Simulation summary

DFT (HSE06) predicts that Sr2CuTeO6 (I4/m) has a HSE06 starting-point band gap for G0W0 of 3.56 eV.

isotropic Eliashberg theory in PBEsol gives Ti6AuIn (Pm-3) an isotropic Migdal–Eliashberg critical temperature of 1.8 K.